Computed values

Ni2Ru2Co4Si3Ge in #6 by PET-OMat-S (machine-learned potential) → ΔH_f -0.36 eV/atom
Y2AuSi2 in #127 by BLYP (remark: doubtful: it includes the strain energy of another functional's geometry) → ΔH_f -0.70 eV/atom
Ba2PI in #166 by HSE06 → ΔH_f -1.67 eV/atom
Ir2Pd2CoNi3Si4 in #42 by r2SCAN → ΔH_f -0.55 eV/atom